Computed values

With r²SCAN+U, we obtain for ilmenite-type MnMgO3 a valence band effective density of states Nv at room temperature of 5e+20 cm^-3, a separation of the two highest valence bands in the VBM spin channel of 0.11 eV and an energy distance to the opposite-spin VBM of 0.41 eV. With r2SCAN, we obtain for strontium copper tetrasilicate (P4/ncc) a valence band effective density of states Nv at room temperature of 1e+21 cm^-3, a separation of the two highest valence bands in the VBM spin channel of 0.00 eV and an energy distance to the opposite-spin VBM of 0.67 eV.